DD-PBE0 on HSE06 geometries run on diamond-cubic germanium, Sb-vacancy complex, at the measured lattice, charge -1, spin 1, about C3v symmetry, nucleus: Ge with 4 Ge at 2.45 to 2.50 Å, 2.5 Å from the atom with the most spin, mean of 6 alike (remark: the ground state is unsure; probably depends on the cell's size; the isotropic part lacks core polarization) finished: isotropic ⁷³Ge hyperfine constant = -5.57 MHz, ⁷³Ge anisotropic hf coupling A_aniso (A∥ = A_iso + 2A_aniso) = -1.29 MHz
DD-PBE0 on HSE06 geometries run on rutile germanium oxide, Rh substituting for Ge, charge 0, spin 1/2, about D2h symmetry, nucleus: Ge with 6 O at 1.86 to 1.92 Å, 2.9 Å from the atom with the most spin, mean of 2 alike (remark: the isotropic part lacks core polarization) finished: isotropic ⁷³Ge hyperfine constant = 1.96 MHz, ⁷³Ge anisotropic hf coupling A_aniso (A∥ = A_iso + 2A_aniso) = -0.07 MHz
PBEsol on HSE06 geometries run on zinc-blende SiGe, Se substituting for Si, an ordered alloy, charge +1, spin 1/2, about Td symmetry, nucleus: Ge with 3 Si at 2.38 to 2.39 Å and 1 Se at 2.60 Å, with the most spin, mean of 4 alike (remark: the isotropic part lacks core polarization) finished: isotropic ⁷³Ge hyperfine constant = -9.93 MHz, ⁷³Ge anisotropic hf coupling A_aniso (A∥ = A_iso + 2A_aniso) = -5.44 MHz